Ba2HgSbBi in Cmc21, No. 36, (100)-oriented surface, 9.8 Å film by HISS → theoretical lowest direct band-gap energy E_dir 1.355 eV
MnFeB2 in Amm2, No. 38 by HSE (remark: doubtful: it includes the strain energy of another functional's geometry) → ΔHf -0.16 eV atom⁻¹
InGaAs2 in Pmc21, No. 26, (010)-oriented surface, 14.4 Å film by MGGAC → ionization energy 5.40 eV
Zr5Si3 in Fmmm, No. 69 by HSE → DOS within ~0.4 eV of EF 0.700 states/eV per atom